{"compound": "Hf₅Te₄", "space_group": "No. 87", "system": "(110) slab", "method": "DFT-r2SCAN", "remark": "on (110), next to Hf", "ΔE‡_diss(H₂O*, r²SCAN) [eV]": 0.87, "r2SCAN activation energy for H₂O dissociation from the gas phase [eV]": 0.09, "EFS(H₂O dissociation, adjacent fragments, r²SCAN) [eV]": -1.57, "ETS for H₂O dissociation in r2SCAN [eV]": 0.089}
{"compound": "Mn5FeCo6", "space_group": "Cmmm", "system": "(010) surface", "method": "DFT-r2SCAN", "remark": "on the MnFeCo2 side of (010), O next to Co and Mn, H to Co, Fe and Mn", "ΔE‡_diss(H₂O*, r²SCAN) [eV]": 0.58, "ETS for H₂O dissociation in r2SCAN [eV]": 0.081}
{"compound": "Y₅AsTe₄", "space_group": "No. 166", "system": "(101̄10) slab", "method": "DFT-r2SCAN", "remark": "on (1 0 −1 10), O next to Y, H to As and Y", "ΔE‡_diss(H₂O*, r²SCAN) [eV]": 0.74, "ETS for H₂O dissociation in r2SCAN [eV]": -0.125}
{"compound": "rock-salt TiN", "space_group": "No. 225", "system": "(100) slab", "method": "DFT-r2SCAN", "remark": "on (100), O next to Ti, H to N and Ti", "ΔE‡_diss(H₂O*, r²SCAN) [eV]": 0.39, "ETS for H₂O dissociation in r2SCAN [eV]": -0.173}
{"compound": "YFe4Al8", "space_group": "I4/mmm", "system": "(100) surface", "method": "DFT-r2SCAN", "remark": "on the Al side of (100), nearest to Al", "ΔE‡_diss(H₂O*, r²SCAN) [eV]": 0.61}
{"compound": "zinc-blende AlSb", "system": "(110) slab", "method": "DFT-r2SCAN", "remark": "on (110), O next to Al, H to Sb", "ΔE‡_diss(H₂O*, r²SCAN) [eV]": 0.77, "ETS for H₂O dissociation in r2SCAN [eV]": -0.35, "EFS(H₂O dissociation, adjacent fragments, r²SCAN) [eV]": -1.13}
{"compound": "CuAu", "space_group": "Imma", "system": "(1110) surface", "method": "DFT-r2SCAN", "remark": "on (1 1 10), O next to Cu, H to Au", "ΔE‡_diss(H₂O*, r²SCAN) [eV]": 1.16, "r2SCAN activation energy for H₂O dissociation from the gas phase [eV]": 0.76, "EFS(H₂O dissociation, adjacent fragments, r²SCAN) [eV]": 0.25, "ETS for H₂O dissociation in r2SCAN [eV]": 0.759}
{"compound": "AuCu3-type USn₃", "system": "(111) slab", "method": "DFT-r2SCAN", "remark": "on (111), O next to U, H to Sn and U", "ΔE‡_diss(H₂O*, r²SCAN) [eV]": 0.84, "r2SCAN activation energy for H₂O dissociation from the gas phase [eV]": 0.05, "ETS for H₂O dissociation in r2SCAN [eV]": 0.048}